Calculated properties

compound; space group; system; measured; theory; result
zincblende InSb; -; (110) surface plane, slab thickness = 13.8 Å; ionisation energy 4.77 eV (single crystal, (110) face, 300 K, p-type, 5e14 cm-3, photoelectric emission); HSE06; ionization energy 4.89 eV
BaCa2F6; Immm, #71; -; -; PBE; volume 16.1 Å³/atom